Computed values

binary-encounter-Bethe (BEB) theory on G0W0 levels//ωB97X-D3(BJ) run on gaseous BMe2(PH3), name: dimethyl(phosphine)boron (remark: not checked against measurements) finished: electron-impact ionization rate coefficient (Maxwellian electrons, kT = 2 eV) = 1.3e-15 m³/s, electron-impact ionization rate coefficient (Maxwellian electrons, kT = 3 eV) = 6e-15 m³/s, electron-impact ionization rate coefficient (Maxwellian electrons, kT = 5 eV) = 2.8e-14 m³/s, electron-impact ionization rate coefficient (Maxwellian electrons, kT = 10 eV) = 1.2e-13 m³/s
harmonic transition-state theory on optB88-vdW//rev-vdW-DF2 run on reaction Ru(dmbd)(CO)₂* → Ru(CO)₂* + dmbd* on Ru(0001), dmbd: 2,3-dimethylbutadiene (remark: the same calculation in rev-vdW-DF2 missed its lab check on barriers; a ligand is bound by another atom than usual; an earlier saddle may be higher; only an estimate, as no saddle converged) finished: log10 of the backward rate constant in s⁻¹ (300 °C, per site at unit coverages) = 4.1
BEEF-vdW on rev-vdW-DF2 geometries run on adsorbate-free RuAl(110), ordered monolayer of the carboxylic acid C12H22O2 (R-COOH → RCOO* + ½ H2, R = undec-10-enyl), areal density 3.99 nm⁻², 1-molecule supercell (remark: not checked against measurements; r2SCAN+rVV10's magnetism here may be an artefact) finished: reaction energy per molecule (from the uncoated surface and the gas, negative if favourable) = -1.83 eV, work function of the uncoated surface = 4.90 eV
LAK on r²SCAN geometries run on amorphous InGaZnO_x (In/Ga/Zn molar ratio 1/3/2), Ga atom (bonded to 4 O; 3.60 Å from the defect) at an O vacancy holding one H (charge -1; as H on metal; the missing O was bonded to 2 Ga and 1 Zn; nearest metals Ga at 1.6 Å, Zn at 1.7 Å, Ga at 1.9 Å, Ga at 2.9 Å and Zn at 3.4 Å) (remark: such values missed their lab check; a learned potential made the glass; it may ionize in a larger cell; metals trap two of the electrons, and in HSE06 such forms are almost never as stable as charge +1) finished: quadrupole coupling C_Q of ⁷¹Ga = 18.9 MHz
ωB97X-D3(BJ) run on the reactant complex of the gas-phase abstraction Ta(CH3O)5 + H → Ta(CH3O)4(HCHO) + H2, doublet finished: C-H distance (bond that the reaction breaks) = 1.10 Å, C-H Mayer bond order (bond that the reaction breaks) = 0.97, H-H distance (bond that the reaction forms) = 3.49 Å, H-H Mayer bond order (bond that the reaction forms) = 0.00
rev-vdW-DF2 run on Hf(NH₂)F(ads) → HfF(ads) + NH₂(ads) on mixed-terminated (Hf/N) HfN(100) (remark: this method puts whole depositions too far uphill) finished: reaction energy (each species adsorbed separately) = 1.46 eV
r2SCAN run on Ga vacancy point defect near the junction of InP(001) and In₀.₅Ga₀.₅As lattice-coherent with it in the plane, 8.1 Å into the In0.5Ga0.5As from interface 1, at a site bonded to 4 As, Fermi level at the VBM of In0.5Ga0.5As, against α-Ga (remark: one site in one model; the defect moves or rebonds away from this site; not checked against measurements) finished: formation energy (charge +3) = 3.64 eV, formation energy (charge 0) = 3.45 eV
rev-vdW-DF2 run on bare Rh(111), band of the symmetric Mo-O stretch of O bonded to Mo and Rh (one mode per cell) at the reacting site before the step MoO2Cl* → MoO2* + Cl* (earlier: MoO2Cl2 dissociates at its bond to Cl), 1.0 nm² cell (remark: such values missed their lab check in r2SCAN+rVV10) finished: harmonic wavenumber = 799 cm-1
rev-vdW-DF2 run on atomic C adsorbed on the Al-terminated (110) surface of D0₂₃ ZrAl₃, lateral cell area: 1.47 nm² (remark: lies above a mixture of thinner and denser layers in rev-vdW-DF2) finished: work function (2.0 per nm²) = 4.35 eV
LDA on r²SCAN+rVV10 geometries run on a free-standing (100) film of 6 cation layers cut from antipolar orthorhombic (Pbca) Hf0.5Zr0.5O2, indexed on a 10.0 × 5.2 × 5.1 Å cell, Hf and Zr in alternate planes, with 2 NH3 taken up on each face per 27 Å² cell (remark: not checked against measurements; sensitive to the arrangement of H) finished: magnitude of the difference between its faces' vacuum levels = 0.00 eV
harmonic transition-state theory on r²SCAN+rVV10//rev-vdW-DF2 run on cleavage of adsorbed Si₂H₆ to adsorbed SiH₃SiH₂ plus adsorbed H on Ru/Si-terminated CsCl-type RuSi(110) precovered to 3.1 PF₃ per nm², lateral cell area: 0.97 nm² (remark: the same calculation in rev-vdW-DF2 missed its lab check on clean surfaces' barriers; an adsorbate has partly split; it may split as it lands) finished: log10 of the forward rate constant in s⁻¹ (200 °C) = 3.6, log10 of the forward rate constant in s⁻¹ (300 °C) = 5.2, log10 of the forward rate constant in s⁻¹ (400 °C) = 6.4
ωB97M-V//ωB97X-D3(BJ) run on gas-phase ligand exchange Ti(N(CH3)2)4 + AlI3 → Ti(N(CH3)2)3I + Al(N(CH3)2)I2 (remark: not checked against measurements) finished: reaction enthalpy at 298 K = -63.2 kJ/mol, Gibbs energy of reaction at 100 °C and 1 bar = -62.3 kJ/mol, Gibbs energy of reaction at 200 °C and 1 bar = -62.6 kJ/mol, Gibbs energy of reaction at 300 °C and 1 bar = -63.0 kJ/mol, Gibbs energy of reaction at 400 °C and 1 bar = -63.5 kJ/mol
HSE06 on r²SCAN geometries run on amorphous Ga-Zn oxide (Ga:Zn = 1:1), Zn atom (bonded to 4 O; 2.89 Å from the defect) at an O vacancy (charge 0; the missing O was bonded to 1 Ga and 2 Zn; nearest metals Ga at 1.5 Å, Zn at 1.6 Å, Zn at 1.8 Å, Zn at 2.9 Å and Zn at 3.8 Å) (remark: such values missed their lab check; a learned potential made the glass) finished: quadrupole coupling C_Q of ⁶⁷Zn = 27.3 MHz
LC-ωPBE-D3(BJ)/SMD//B3LYP-D4 run on attack of HF on SiF₃-OAl(OH)₂(H₂O) (a cluster representing aluminum silicate) that breaks the Si–O bond in water, 3 extra explicit H2O, [etchant] = 1 M, associative pathway (remark: this method missed its lab check; the change with temperature is unreliable; the metal has fewer neighbors than in many solids, so may react far more easily than its film; the metal may hold too few waters; forms with a further bridge, which can be much lower, were left out) finished: log10 of the Eyring rate per bond in s⁻¹ (80 °C, 1 mol/L of etchant) = 6.4
PBE0-D3(BJ)/SMD//B3LYP-D4 run on NH₃-promoted Si–N hydrolysis of the silicon nitride model cluster Si(NH₂)₂(OH)-NH₂ in water, adduct-free direct pathway, 1 M etchant, 3 added explicit waters (remark: this method missed its lab check; the change with temperature is unreliable; ωB97M-V's Si-N barriers are far below those from measured etch rates) finished: log10 of the Eyring rate per bond in s⁻¹ (80 °C, 1 mol/L of etchant) = 3.2
HSE06 run on a Si vacancy near the interface of SiO2 on Si0.5Ge0.5(001) strained to Si, 0.9 Å into the Si0.5Ge0.5 from interface 1, at a site bonded to 1 Ge + 2 O + 1 Si (remark: one site in one model) finished: net spin moment (charge state -2) = 0.00 μB, shortest distance across the vacancy, O-Si (charge state -2) = 1.68 Å
r²SCAN ΔSCF on r²SCAN+rVV10 geometries run on am-HfO₂ with a surface OH concentration of 6.7 per nm², F atom (bonded to C, and to Hf of the surface) of intact adsorbed CH2F2, surface coverage 0.84 nm⁻² (remark: not checked against measurements; one small patch, and a learned potential made the glass) finished: core-level F 1s binding-energy shift (relative to F bonded to C in gaseous CH2F2) = -1.02 eV, initial-state part of the F 1s shift (relative to F bonded to C in gaseous CH2F2) = 0.76 eV, final-state (screening) part of the F 1s shift (relative to F bonded to C in gaseous CH2F2) = -1.78 eV
rev-vdW-DF2 run on H₂O(ads) → OH(ads) + H(ads) on Mo(321) at a N(CH₃)₂ precoverage of 3.6 nm⁻², lateral cell area: 1.11 nm² finished: O-H distance in the transition state (breaking bond) = 1.27 Å, magnitude of the transition state's imaginary frequency (rigid slab) = 1343 cm-1, net Bader charge on the adsorbate in the transition state = -0.44 e, zero-point correction to the forward barrier = -0.18 eV
r²SCAN on HSE06 geometries run on m-ZrO₂, La on the Zr site paired with a H interstitial, charge -1, spin 1/2, about C1 symmetry, nucleus: Zr with 7 O at 2.06 to 2.28 Å, 3.58 Å from the atom with the most spin (remark: hardly checked against measurements for such a metal; this charge is never the stable one; the orbital term is left out, and may be large; the isotropic part lacks core polarization; in a test radical the isotropic part was over 25% off the all-electron value) finished: axial ⁹¹Zr hyperfine coupling b (A∥ = a + 2b) = 0.71 MHz
rev-vdW-DF2//r²SCAN+rVV10 run on H/Ge(100)-(2×1) with H-Ge-Ge-H dimers, etch step (*Ge)2(*GeH)GeH + Br(g) → (*Ge)2(*GeH)Ge• + HBr(g) (Br• taking H), 1.28 nm² slab model (remark: not checked against measurements; the path is probably at a poor site; without the halogen atom's spin-orbit coupling) finished: reaction energy (from the separated reactants to the separated products) = -0.92 eV, reaction energy (from the separated reactants to the adsorbed products, before desorption) = -1.21 eV
ωB97M-V/SMD//B3LYP-D4 run on aqueous cleavage of the Si-As bond of SiH2(OH)-AsH2 (a cluster model of arsenic-doped silicon) by water (helped by NH3), 3 extra explicit H2O, [etchant] = 1 M, associative pathway (remark: this method missed its lab check) finished: gas-phase electronic part of the Gibbs energy barrier at 25 °C = 23.0 kJ/mol, continuum solvation part of the Gibbs energy barrier at 25 °C = -24.5 kJ/mol, zero-point part of the Gibbs energy barrier at 25 °C = 2.8 kJ/mol, thermal enthalpy part of the Gibbs energy barrier at 25 °C = -1.2 kJ/mol, entropic (-TΔS) part of the Gibbs energy barrier at 25 °C = 52.9 kJ/mol
r²SCAN+rVV10//rev-vdW-DF2 run on reaction cyclo[CCCCHCHCH]* → CCHCHCHCC* on Si-terminated tetragonal WSi2(112) precovered with 14.5 Si per nm², lateral cell area: 1.24 nm² (remark: not checked against measurements; the surface itself rearranges; the layer rearranges into a lower form than its reference; the layer rearranges into a higher form than its reference, and a lower one may exist; the search may have missed a lower arrangement of the layer) finished: reaction energy (each species adsorbed separately) = 1.41 eV
HSE06-D3(BJ)//r²SCAN+rVV10 with a ωB97M-V cluster correction run on amorphous SiO2 with 4.1 OH per nm², reaction O-H* + O-Pd(acac)* → (O)2Pd* + Hacac (later ligand exchange; following O-H* + Pd(acac)2 → O-Pd(acac)* + Hacac; the grafted Pd is bonded to one O and one OH of the surface), 1.45 nm² cell (remark: not checked against measurements; may be largely strain; one patch of a glass that a learned potential made) finished: desorption energy of the gaseous product = 2.74 eV
harmonic transition-state theory on r²SCAN+rVV10//rev-vdW-DF2 run on dissociation step Al(CH₃CH(CH₂)CH₃)3Cl(ad) → Al(CH₃CH(CH₂)CH₃)3(ad) + Cl(ad) on the Al/Ir-terminated IrAl(110) slab (remark: the same calculation in rev-vdW-DF2 missed its lab check on barriers; a bond is so stretched that an adsorbate may be little more than its pieces; the saddle has no imaginary mode on a rigid slab; the barrier may be too low, as DFT didn't follow the whole path) finished: log10 of the forward rate constant in s⁻¹ (200 °C) = 7.7, log10 of the forward rate constant in s⁻¹ (300 °C) = 8.7, log10 of the forward rate constant in s⁻¹ (400 °C) = 9.4